First-principles data

CaSnO3 [R-3], at 300 K | DFT (r2SCAN) | frequency ω at which the normalized cumulative κL of 100 nm grains reaches 50%: 93 1/cm | frequency ω at which the normalized cumulative κL of 100 nm grains reaches 90%: 234 1/cm
Sr3ScIrO6 [R-3c] | DFT (r2SCAN) | rms vibrational amplitude of oxygen in the c direction at 298 K: 0.075 Å | square root of the mean-square displacement (MSD) of O along an axis normal to c at 298 K: 0.083 Å